Task: estimate the PBEsol on HSE06 geometries result for a silver interstitial defect (Ag_i) in wurtzite GaN (charge +2, spin 1/2, about Cs symmetry, nucleus: Ga with 4 N at 1.90 to 2.01 Å and 1 Ag at 2.57 Å, 2.01 Å from the atom with the most spin, mean of 2 alike) (remark: the isotropic part lacks core polarization).
Answer: gallium-69 contact hyperfine constant -52.6 MHz and anisotropic part (A∥ − a_iso)/2 of the ⁶⁹Ga hyperfine interaction -1.76 MHz